Crystal; Symmetry; Theory; Remark; Enthalpy of mixing ΔH_mix from the Cmcm end members CrCo2 and FeCo2 [meV atom⁻¹]
Co8CrFe3; Cm; DFT (PBEsol); doubtful: the cell and its end members may not have kept one structure; -18.73